At the HSE06 hybrid DFT level, CsICl6 (space group R-3) (-4.5% biaxial strain in the (0001) plane) (remark: doubtful: two programs disagree under PBEsol) shows a strain energy per atom of 6.378 meV/atom. According to DFT (PBEsol), Be2C3 (space group Pnnm, No. 58) has a me* of 0.34 m_0.